DFT results

amorphous InGaZnO4 of low density (5.53 g/cm³), O atom (of a hydroxyl; neighbours Ga at 1.89 Å (which has 4 O), In at 2.16 Å (6 O); H at 1.010 Å; 1.01 Å from the defect) at interstitial H (charge -1; as a hydroxyl; nearest metals Ga at 2.3 Å, Zn at 2.6 Å, In at 2.8 Å, In at 2.8 Å and Zn at 2.9 Å) by r²SCAN (remark: such values missed their lab check; a learned potential made the glass; it may ionize in a larger cell; metals trap two of the electrons, and in HSE06 such forms are almost never as stable as charge +1; includes a lasting rearrangement of the glass) -> ¹⁷O C_Q 6.06 MHz, asymmetry parameter of the nuclear quadrupole interaction 0.40